Computed values

HSE06 predicts that CaAl2 in R-3m has a calculated energy gap of 0.00 eV.
optB88-vdW predicts that Zr4Ta2SiC4 in C2/m has a calculated energy gap of 0.00 eV.
HSE06 predicts that FePd3Pt5 in Imm2 (FM ordering) has a calculated energy gap of 0.00 eV.
r²SCAN+D3(BJ) gives hexaiodobenzene (C6I6) a calculated energy gap of 1.30 eV.
OFR2 gives Zn5S2Se2Te in P-1 a calculated energy gap of 0.00 eV.
HSE06 predicts that Al5SiS4 in I4/m (pressurized to 8 GPa) has a calculated energy gap of 0.00 eV.
HSE06 gives Ba2TiSnO6 in P4/mmm a calculated energy gap of 3.25 eV.
HSE06 predicts that CsInMo2O8 in P-3m1 (-2.4% strain applied along the [11-20] axis) has a calculated energy gap of 5.72 eV.
sX-LDA predicts that C3H2F6O4S2 in P21 (at 4 GPa) has a calculated energy gap of 6.97 eV.
r²SCAN predicts that Sn4Si7C in Pm ((010) plane strained biaxially by +2%) has a calculated energy gap of 0.00 eV.
HSE12s gives FeCo2PtN in P4/mmm a calculated energy gap of 0.00 eV.
rVV10 gives C8H6Se2 in P21/c (pressurized to 2 GPa) a calculated energy gap of 2.03 eV.
LDA predicts that Zn4SSe2Te in Pmm2 (pressurized to 2 GPa) has a calculated energy gap of 1.08 eV.
HSE06 gives YSc4InN6 in P2/m (on the lattice of YSc4GaN6) a calculated energy gap of 1.51 eV.
r²SCAN gives SnV2S5Te in P3m1 ((0001) plane strained biaxially by +1.5%) a calculated energy gap of 0.00 eV.
HSE06 predicts that indium nitride (InN) (+4.5% shear deformation between [11-20] and [1-100]) has a calculated energy gap of 0.63 eV. Experiment gives unstrained InN (P63mc) a band gap of 0.7 eV (300 K, direct).
GW (G₀W₀@r²SCAN) predicts that HgGaCl4 in P-1 (-1.2% uniaxial strain along [100]) has a calculated energy gap of 5.17 eV.
vdW-DF-cx gives Mg2ScAu2Ga2 in R-3m a calculated energy gap of 0.00 eV.
HSE06 predicts that Ta7Ir in Pm-3 has a calculated energy gap of 0.00 eV.
HSE06+D3(BJ) gives C6H8N2Se2 in P21/c (remark: doubtful: the k-mesh, or the interpolation on it, may be too coarse) a calculated energy gap of 0.00 eV.
HSE06+D3 gives carbon dioxide-III in Cmce (pressurized to 1 GPa) a calculated energy gap of 8.41 eV.
HSE12s predicts that RbCr5S8 in C2/m ((001) plane strained biaxially by +1.5%) has a calculated energy gap of 1.71 eV.
rev-vdW-DF2 predicts that HfNbS4 in C2/m has a calculated energy gap of 0.00 eV.
SCAN gives NiPtSi2 in Pmn21 a calculated energy gap of 0.00 eV.